Q: What does rSCAN give for Au4 Ca1 Pd1 [F4̄3m, #216] (remark: doubtful: it includes the strain energy of another functional's geometry)?
A: The formation energy is -0.41 eV/atom.

Q: What does DFT-r2SCAN give for Cu2 S3 Sn1 [Cmc2₁, #36]?
A: The formation energy is -0.43 eV/atom.
When Cu2 S3 Sn1 (phase not stated) is measured, the formation enthalpy is -0.45567 eV/atom (298 K, from measured reaction enthalpy plus reference data).

Task: estimate the DFT-HSE06 result for Co1 Cu1 Si2 Sr2 [P4̄m2, #115] (remark: doubtful: it includes the strain energy of another functional's geometry).
Answer: formation energy -0.31 eV/atom

Q: What does PET-MAD-S 1.6 (machine-learned potential) give for Al4 Mo1 W1 [Cmmm, #65]?
A: The formation energy is -0.08 eV/atom.

Q: What does DFT-PBEsol give for Mg4 O4 S1 Sr1 [C2/m, #12]?
A: The formation energy is -2.34 eV/atom.

Q: What does DFT-PBEsol give for Ca1 Pb1 Sr2 Te4 [P2/m, #10]?
A: The formation energy is -1.36 eV/atom.

Task: estimate the DFT-r2SCAN result for double perovskite Ba₂ScNbO₆ [Fm3̄m, #225].
Answer: formation energy -3.43 eV/atom

Q: What does RPA@r2SCAN give for Sn3MgO4 [Amm2]?
A: The formation energy is -1.68 eV/atom.

Q: What does WC give for K1 Sc1 Te2 [R3̄m, #166]?
A: The formation energy is -1.32 eV/atom.

Task: estimate the r2SCAN+D3(BJ) result for Mo1 S2 Se2 Sn1 [P6̄m2, #187].
Answer: formation energy -0.41 eV/atom

Q: What does DFT-PBEsol give for Pd1 Se4 Te1 [P2/m, #10]?
A: The formation energy is -0.17 eV/atom.

Task: estimate the PET-OMat-S (machine-learned potential) result for HfScTa2Ga2 [Imma].
Answer: formation energy -0.35 eV/atom

Task: estimate the DFT (LDA) result for Ir1 Ta1 Zr2 [P4₂/mmc, #131].
Answer: formation energy -0.47 eV/atom

Task: estimate the DFT-HSE06 result for Nb2 Pd1 [P4/nmm, #129].
Answer: formation energy -0.30 eV/atom

Task: estimate the DFT-PBEsol result for SrNiCu2 [R3m].
Answer: formation energy -0.03 eV/atom

Task: estimate the DFT-r2SCAN result for Be1 Cd1 S1 Se1 [Pmm2, #25].
Answer: formation energy -0.83 eV/atom

Q: What does DFT-HSE06 give for BaAlGa2Si [I4mm]?
A: The formation energy is -0.35 eV/atom.

Q: What does DFT-r2SCAN give for Sn1 Ti2 Zn1 [P4/mmm, #123]?
A: The formation energy is -0.19 eV/atom.

Q: What does rev-vdW-DF2 give for Ca2 Ir1 Si1 [Amm2, #38]?
A: The formation energy is -0.53 eV/atom.

Q: What does DFT-HSE06 give for C1 N2 Nb1 Zr2 [Imm2, #44]?
A: The formation energy is -1.40 eV/atom.

Task: estimate the PET-OMAD-S (machine-learned potential) result for Ga2Te3 [I41md].
Answer: formation energy -0.24 eV/atom
In the lab, Ga2Te3 (α, F-43m) shows a formation enthalpy of -239 kJ/mol.

Task: estimate the DFT-PBEsol result for Zr4AlSn [I422].
Answer: formation energy -0.43 eV/atom

Task: estimate the r2SCAN+D3(BJ) result for Cu2 Mg1 Sr1 [R3m, #160].
Answer: formation energy 0.04 eV/atom

Q: What does DFT-HSE06 give for Cd1 F6 In2 Mn1 [Fm3̄m, #225] (remark: not the ground state)?
A: The formation energy is -2.20 eV/atom.

Q: What does PBEsol+D3(BJ) give for Bi1 K1 S2 [R3m, #160]?
A: The formation energy is -0.95 eV/atom.

Task: estimate the r2SCAN+SOC result for Ca1 La2 Te3 [P3̄m1, #164].
Answer: formation energy -1.85 eV/atom

Task: estimate the DFT-r2SCAN result for Al1 Fe2 Zr2 [Immm, #71].
Answer: formation energy -0.13 eV/atom

Task: estimate the r2SCAN+D3(BJ) result for Ba3 Mg1 N1 [Pm3̄m, #221].
Answer: formation energy -0.32 eV/atom

Q: What does DFT-HSE06 give for Ni1 Sb1 Zn1 [F4̄3m, #216] (remark: doubtful: it includes the strain energy of another functional's geometry)?
A: The formation energy is -0.31 eV/atom.

Q: What does DFT-r2SCAN give for CsKPdI3Cl [Pm]?
A: The formation energy is -1.34 eV/atom.

Q: What does PET-MAD-S 1.6 (machine-learned potential) give for Ag1 In3 Ir1 Ti3 [P6̄, #174]?
A: The formation energy is -0.38 eV/atom.

Q: What does optB88-vdW give for Cd1 Cl6 Na2 Sr1 [Fm3̄m, #225]?
A: The formation energy is -1.84 eV/atom.